{"formula": "C15 ThOs₂", "xc": "r²SCAN", "remark": "metallic, and in good metals electrons carry most of the heat", "K/μ": 7.78, "compressional wave velocity [km s⁻¹]": 3.83, "transverse speed of sound [km s⁻¹]": 1.27, "mean sound speed [km s⁻¹]": 1.44, "Debye temperature (ΘD) [K]": 161, "minimum lattice thermal conductivity κ_min [W m⁻¹ K⁻¹]": 0.50}
{"formula": "SrGaGe", "sg": "P6₃/mmc", "xc": "r²SCAN", "occupation n_4s per Ga atom": 1.2, "occupied Ga 4s band center relative to the Fermi level [eV]": -6.87, "occupation n_4p per Ga atom": 2.4, "occupied Ga 4p band center relative to the Fermi level [eV]": -3.12, "occupation n_4s per Ge atom": 1.4, "occupied Ge 4s band center relative to the Fermi level [eV]": -8.89}
{"formula": "LaPt7Sb2P2", "sg": "I4/mmm", "xc": "r²SCAN", "DOS at the Fermi level [per eV per atom]": 0.35}
{"formula": "Au4InSnBi2", "sg": "Imma", "xc": "r²SCAN", "R(450 nm) [%]": 84, "R(550 nm) [%]": 82, "R(633 nm) [%]": 81, "R(650 nm) [%]": 81}